DFT results

Q: What does DFT-PBEsol give for Ag at the Σ5(001) twist GB in fcc Cu (1.56 solute atoms per nm²) (remark: the same calculation in r2SCAN missed its lab check)?
A: The segregation energy at the most stable site, relative to the most stable site in bulk Cu (negative = bound) is -0.51 eV.